DFT results

According to r2SCAN, the tetragonal Fe6CoAl (1 1 1) surface (P4/mmm, No. 123) has a work function of 4.20 eV. According to r2SCAN, the (111) surface of Zr4IrCu (I422) has a work function of 3.76 eV.